Computed values

Task: estimate the HSE06 ΔSCF on r2SCAN+rVV10 geometries result for a C atom (bonded to 2 H, N and C; C-N 1.50 Å, C-C 1.52 Å) of intact adsorbed Hf(NEtMe)4 on amorphous SiO2 with 4.1 OH per nm² (coverage 0.69 per nm²) (remark: not checked against measurements; one small patch, and a learned potential made the glass; the surface is metastable, as it has a lower form; at best metastable, as a reacted form is lower).
Answer: C 1s BE shift from C with 2 H, N and C as bonded neighbors in TEMAH vapor 0.67 eV